Calculated properties

Calculations on Co₅Ni in Cm with DFT-r2SCAN yield a plasma frequency of 6.66 eV, a rms Fermi velocity of 4.79 ×10⁵ m/s, a resistivity times mean free path of 7.38 ×10⁻¹⁶ Ω m², a lowest plasma frequency of 6.31 eV, a highest plasma frequency of 7.10 eV and a resistivity times mean free path along best axis of 6.88 ×10⁻¹⁶ Ω m². Calculations on Pd₃In₂ in P6₃/mmc with DFT-r2SCAN yield an electrons per atom (filled shells, Pd 4d) of 9.3, a band centre from the Fermi level (filled shells, Pd 4d) of -3.00 eV, an electrons per atom (filled shells, In 5s) of 1.2, a band centre from the Fermi level (filled shells, In 5s) of -5.56 eV, an electrons per atom (filled shells, In 5p) of 1.8 and a band centre from the Fermi level (filled shells, In 5p) of -3.43 eV. Calculations on OsOF₅ in Pna2₁ with r2SCAN+rVV10 shifted to the HSE06 gap yield an onset of direct absorption at 1 per μm of 2.90 eV, a calculated onset above band gap of 0.14 eV, an onset of direct absorption at 10 per μm of 2.99 eV, a direct absorption at 589 nm of 0.00 per μm and an efficiency of an ideal solar cell 0.5 μm thick by direct absorption of 3.4 %. With r2SCAN+U, we obtain for Sr₈CoFe₇O₂₄ in Pm3̄m an electrons per atom (filled shells, Co 3d) of 6.7, a band centre from the Fermi level (filled shells, Co 3d) of -5.29 eV, an electrons per atom (filled shells, Fe 3d) of 5.6, a band centre from the Fermi level (filled shells, Fe 3d) of -6.05 eV, an electrons per atom (filled shells, O 2p) of 5.1 and a band centre from the Fermi level (filled shells, O 2p) of -2.60 eV. Calculations on Zr₃Ni₃PdAs₄ in Pm with DFT-r2SCAN yield an energy of formation of -0.9 eV per atom. With DFT-r2SCAN, we obtain for MnNiSb₄ in P2/m a log moment slope with log volume of 1.41 and a hydrostatic bulk modulus of 63.9 GPa. Calculations on Tl₄HgF₄ in I4/m with r2SCAN+rVV10 yield an electron mass (in the ab plane) of 0.33 m_e and an electron mass (along c) of 0.44 m_e. With DFT-r2SCAN, we obtain for Ir₂AuZn₈ in Cmmm an absorption of a small sphere in water (400 to 700 nm) of 19 μm²/μm³ and an absorption of a small sphere in water (700 to 1350 nm) of 4.5 μm²/μm³.